DFT (r2SCAN) gives interstitial H next to interstitial N in wurtzite AlN [P63mc] (charge 0) (remark: such values missed their lab check, which had only other elements) an initial-state Al 2p binding-energy shift from the perfect crystal (one atom 3.1 Å from the defect's centre) of -0.23 eV.